Compound, Case, Functional, Remark, Average first-shell distance around niobium [Å], Length of the shortest bond to niobium [Å], Maximum nearest-neighbour distance of Nb [Å], Deviation of the niobium position from the ideal site [Å], net magnetic moment per dopant [Bohr magnetons], Average bond length of the replaced host atom before doping [Å]
α-Ga2O3 (R-3c) with Nb on 6.25% of the Ga sites (2.6×10²¹ cm⁻³), "periodic array of neutral dopants, at the undoped r2SCAN lattice, site symmetry 3", r²SCAN, not checked against measurements, 2.102, 2.059, 2.144, 0.01, 1.93, 1.999